W2GeSi3 (#10) by WC -> average DOS within approximately ±0.4 eV of the Fermi level 0.160 states/eV per atom
HfZrC2 (R-3m), (10-10) surface, 3.8 Å film by DFT (PBE) -> calculated energy band gap 0.4 eV
In6N5As (#146), Ti_In (site 1 of 4), 8.33% Ti doping by DFT (PBE) -> calculated energy gap between occupied and unoccupied states 0.000 eV
GdS (Fm-3m), (110) surface, 9.8 Å film by r2SCAN meta-GGA (remark: not the ground state; doubtful: it includes the strain energy of another functional's geometry) -> surface energy per unit area 1.1 J/m²